Computed values

Within HISS, substitutional P on the Si sublattice with added H, near the interface of HfO2/SiO2 on Si0.75Ge0.25(001) with the in-plane lattice constant of Si (depth 7.3 Å in Si0.75Ge0.25 from interface 1, upper Si0.75Ge0.25(001)/SiO2 interface) (remark: one site in one model; shallow levels aren't counted; the passivant doesn't stay bonded at the defect; its depth differs with its charge) is found to have a most stable defect charge state with the Fermi energy at the valence-band maximum of Si0.75Ge0.25 of 2 e and a favored charge state under n-type-limit conditions, EF = EC of Si0.75Ge0.25 of 0.00 e.